According to r²SCAN, AlKLi4O4 [P2_1/c] has an occupation n_3p per K atom of 6.0, a barycentre of the filled part of the K 3p band referenced to the valence band edge Ev of -12.33 eV, an occupation n_3p per Al atom of 0.8, a barycentre of the filled part of the Al 3p band referenced to the valence band edge Ev of -2.44 eV, an occupation n_2p per O atom of 5.4 and a barycentre of the filled part of the O 2p band referenced to the valence band edge Ev of -1.43 eV.
According to r²SCAN, Os [P63/mmc] has an ε2^inter(0.5 eV) of 20, an ε2^inter(0.75 eV) of 15, an ε2^inter(1 eV) of 15, an ε2^inter(1.25 eV) of 23, an ε2^inter(1.5 eV) of 18 and an ε2^inter(2 eV) of 9.3.
At the r2SCAN+rVV10 level, Cs2LiInCl6 [R-3m] shows a stiffness matrix element C11 of 42.1 GPa, a stiffness matrix element C12 of 14.2 GPa, a stiffness matrix element C13 of 12.4 GPa, a stiffness matrix element C33 of 49.3 GPa, a stiffness matrix element C44 of 11.3 GPa and a stiffness matrix element C14 of 0.3 GPa.
At the r²SCAN level, Al2CrS4 [I-4] shows an average QTAIM charge of Al of 2.35 e, an average QTAIM charge of Cr of 1.24 e and an average QTAIM charge of S of -1.48 e.